Calculated properties

| Compound | Symmetry | Case | Theory | Result |
|---|---|---|---|---|
| PbGe | F-43m | neutral germanium antisite on the lead site, 32 atoms per supercell | DFT-PBE | mean outward shift of the defect site's first shell of neighbours -0.216 Å; largest shift of a host atom 0.216 Å |
| ordered RbBSe2.25S0.75 | P1 | - | DFT (LDA) | energy of formation -0.6 eV per atom |
| (11-20)-oriented HfSiC2 surface | P63mc | film 8.3 angstroms in thickness | DFT (LDA) | ionization potential 3.9 eV |
| AlIn2Cu3O6 | C2/m | neutral missing oxygen atom (next to 2 Al, 1 Cu and 1 In), 36 atoms per supercell | PBEsol0 | calculated widest gap near the Fermi level 3.065 eV; calculated gap between filled and empty levels 3.065 eV |